Simulation summary

Formula & Symmetry & Method & Result \\
\hline
Re2BrCl8 & C2/m & r2SCAN+rVV10 & Re–Cl nearest-neighbor distance 2.27 Å; Re–Br nearest-neighbor distance 2.70 Å \\
Pb3O2(SO4) & Cmcm & r2SCAN+rVV10 & S–O nearest-neighbor distance 1.47 Å; Pb–O nearest-neighbor distance 2.24 Å \\
FrAlH4 & I41/amd & DFT (r2SCAN) & Al–H nearest-neighbor distance 1.63 Å; Fr–H nearest-neighbor distance 3.15 Å \\
Cr$_5$Rh$_6$Pd & Immm & DFT (r2SCAN) & Cr–Rh nearest-neighbor distance 2.63 Å; Rh–Pd nearest-neighbor distance 2.70 Å \\
VWNiIr & Pmmm & DFT (r2SCAN) & Ni–Ir nearest-neighbor distance 2.63 Å; V–W nearest-neighbor distance 2.63 Å \\
Li2CdGeF8 & Cmmm & DFT (r2SCAN) & Ge–F nearest-neighbor distance 1.78 Å; Li–F nearest-neighbor distance 1.95 Å; Cd–F nearest-neighbor distance 2.09 Å \\
GeI3Cl & Pmn21 & r2SCAN+rVV10 & Ge–Cl nearest-neighbor distance 2.15 Å; Ge–I nearest-neighbor distance 2.51 Å \\
SrGaO(BO3) & Pccn & DFT (r2SCAN) & B–O nearest-neighbor distance 1.36 Å; Ga–O nearest-neighbor distance 1.83 Å; Sr–O nearest-neighbor distance 2.49 Å \\
Sc$_2$MgPd$_2$ & P4/mbm & DFT (r2SCAN) & Sc–Pd nearest-neighbor distance 2.74 Å; Mg–Pd nearest-neighbor distance 2.92 Å \\
TaVRhIr & I-4m2 & DFT (r2SCAN) & Ta–Ir nearest-neighbor distance 2.73 Å; Ta–Rh nearest-neighbor distance 2.73 Å; V–Rh nearest-neighbor distance 2.73 Å \\
Na$_2$Fe(AsO$_4$)(CO$_3$) & P2$_1$/m & r2SCAN+U & C–O nearest-neighbor distance 1.25 Å; As–O nearest-neighbor distance 1.68 Å; Fe–O nearest-neighbor distance 1.99 Å; Na–O nearest-neighbor distance 2.25 Å \\
YRhPdSi2 & I-4m2 & DFT (r2SCAN) & distance between nearest silicon atoms 2.36 Å; Pd–Si nearest-neighbor distance 2.43 Å; Rh–Si nearest-neighbor distance 2.43 Å; Y–Si nearest-neighbor distance 3.10 Å \\
SrHf$_2$F$_{11}$ & Ibam & DFT (r2SCAN) & Hf–F nearest-neighbor distance 2.00 Å; Sr–F nearest-neighbor distance 2.49 Å \\
NiSc$_6$Br$_{10}$ & P-1 & r2SCAN+rVV10 & Ni–Sc nearest-neighbor distance 2.43 Å; Sc–Br nearest-neighbor distance 2.63 Å \\
Hf$_5$Mn$_4$Al & P4/mmm & DFT (r2SCAN) & Hf–Mn nearest-neighbor distance 2.70 Å; Hf–Al nearest-neighbor distance 2.89 Å \\
Ba$_6$InSi$_2$ & Immm & DFT (r2SCAN) & distance between nearest silicon atoms 2.46 Å; Ba–Si nearest-neighbor distance 3.29 Å; Ba–In nearest-neighbor distance 3.61 Å \\
LaZnInSe$_3$ & Pnma & r2SCAN+rVV10 & Zn–Se nearest-neighbor distance 2.43 Å; La–Se nearest-neighbor distance 3.01 Å; In–Se nearest-neighbor distance 3.09 Å \\
C$_{16}$H$_{20}$N$_{10}$O$_4$S$_2$Zn & P-1 & r2SCAN+rVV10 & O–H nearest-neighbor distance 0.97 Å; N–H nearest-neighbor distance 1.01 Å; C–H nearest-neighbor distance 1.08 Å; C–N nearest-neighbor distance 1.18 Å; C–O nearest-neighbor distance 1.25 Å; distance between nearest carbon atoms 1.38 Å \\
Ti6GaC3 & P21/m & DFT (r2SCAN) & Ti–C nearest-neighbor distance 2.06 Å; Ti–Ga nearest-neighbor distance 2.68 Å \\
Ca$_3$RhGe$_3$ & Cmcm & DFT (r2SCAN) & Rh–Ge nearest-neighbor distance 2.55 Å; distance between nearest germanium atoms 2.63 Å; Ca–Ge nearest-neighbor distance 3.03 Å \\
Sr$_2$SnO$_2$Se$_2$ & C2/m & DFT (r2SCAN) & Sn–O nearest-neighbor distance 1.99 Å; Sr–O nearest-neighbor distance 2.43 Å; Sn–Se nearest-neighbor distance 2.78 Å \\
Mg$_3$In$_2$Sn$_3$ & Immm & DFT (r2SCAN) & distance between nearest indium atoms 3.10 Å; Mg–Sn nearest-neighbor distance 3.10 Å \\
La$_2$PtCu$_3$Al$_4$ & P-4m2 & DFT (r2SCAN) & Cu–Al nearest-neighbor distance 2.50 Å; Pt–Al nearest-neighbor distance 2.50 Å; La–Cu nearest-neighbor distance 3.28 Å \\
Pt$_2$GaBi & P2$_1$/m & DFT (r2SCAN) & Pt–Ga nearest-neighbor distance 2.55 Å; Pt–Bi nearest-neighbor distance 2.86 Å \\